* copper(I) chromite (C2/m, #12), -1% (001) biaxial strain: CHGNet 0.3.0 (machine-learned potential) (remark: doubtful) energy relative to the unstrained cell 1.182 meV/atom, mean in-plane stress, positive in tension -1.680 GPa
* Zr3SiO8 (P-43m, #215), ε_[110] = +3.6%, uniaxial: r2SCAN meta-GGA energy relative to the unstrained cell 10.21 meV/atom, uniaxial stress, positive in tension 8.444 GPa
* ferroelectric LiTaO3 (R3c), -2.4% biaxial strain in the (11-20) plane: PET-OMAD-S (machine-learned potential) energy relative to the unstrained cell 11.55 meV/atom, mean in-plane stress, positive in tension -7.543 GPa
* α-stannous oxide, +0.8% (001) biaxial strain: PBE+D3(BJ) energy relative to the unstrained cell 0.972 meV/atom, mean in-plane stress, positive in tension 1.287 GPa
* Cd3ZnSe4 (P3m1, #156), -1.5% (0001) biaxial strain: Stillinger-Weber (force field) energy relative to the unstrained cell 4.652 meV/atom, mean in-plane stress, positive in tension -1.919 GPa
* cadmium(II) chloride (R-3m, #166), under biaxial strain of +1.5% in the (0001) plane, other dimensions fixed: rev-vdW-DF2 energy relative to the unstrained cell 1.599 meV/atom, mean in-plane stress, positive in tension 1.092 GPa
* RuIr3O8 (C2/m, #12), strained +3% in shear between [001] and [100]: PET-MAD-S 1.6 (machine-learned potential) energy relative to the unstrained cell 6.746 meV/atom, shear stress 6.796 GPa
* Cd3ZnSSe3 (Cm, #8), +3% (001) biaxial strain: Stillinger-Weber (force field) energy relative to the unstrained cell 15.84 meV/atom, mean in-plane stress, positive in tension 3.211 GPa
* GeSi2 (Cm, #8), +0.75% (001) biaxial strain: GFN1-xTB (tight binding) energy relative to the unstrained cell 1.016 meV/atom, mean in-plane stress, positive in tension 0.954 GPa
* vacancy-ordered double perovskite Cs2SnCl6 (Fm-3m), -2% biaxial strain in the (110) plane: DFT (PBE) energy relative to the unstrained cell 1.422 meV/atom, mean in-plane stress, positive in tension -0.338 GPa
* BaPbZr2O6 (Pmm2, #25), strained +4.5% in shear between [001] and [100]: DFT (PBE) energy relative to the unstrained cell 4.953 meV/atom, shear stress 2.407 GPa
* TaSiCSn (Pmm2), -2.4% biaxial strain in the (001) plane: DFT (PBE) (remark: doubtful) energy relative to the unstrained cell 13.92 meV/atom
* marcasite-type ruthenium diantimonide, -2% (001) biaxial strain: r2SCAN meta-GGA energy relative to the unstrained cell 18.89 meV/atom, mean in-plane stress, positive in tension -7.205 GPa
* zirconium(III) bromide (P6_3/mcm, #193), under biaxial strain of +2.4% in the (11-20) plane, other dimensions fixed: r2SCAN+D3(BJ) energy relative to the unstrained cell 5.524 meV/atom, mean in-plane stress, positive in tension 1.228 GPa
* SnGe (Imm2, #44), -1% (010) biaxial strain: GFN1-xTB (tight binding) energy relative to the unstrained cell 1.062 meV/atom, mean in-plane stress, positive in tension -0.631 GPa
* Al5InTe3Se3, sheet, +4% biaxial strain in its plane: MACE-MPA-0 (machine-learned potential) energy relative to the unstrained cell 22.67 meV/atom, mean in-plane stress, positive in tension 2.420 N/m